Computed values

Crystal & Symmetry & System & Method & avg. NN distance r$_{NN}$ [Å] & Distance between the top and bottom atomic planes of the slab [Å] & min. internuclear distance [Å] \\
\hline
Sc$_{2}$S$_{2}$Te(010) surface & Immm & 12.6 Å film & hybrid DFT (HSE06) & 2.584 & 11.33 & 2.445 \\
CdGePAs & Cc & (010) surface, 12.4 Å film & hybrid DFT (HSE06) & 2.413 & 11.40 & 2.299 \\